When UB12 (Fm-3m) is calculated with DFT-r2SCAN, the heat of formation is -0.3 eV atom⁻¹. Experimentally, UB12 (Fm-3m) has a formation enthalpy of -103.5 kcal/mol (298 K).
We ran DFT-r2SCAN on In$_{2}$YN$_{3}$ (Cmc2$_{1}$, No. 36) and found that its heat of formation is -0.6 eV atom⁻¹.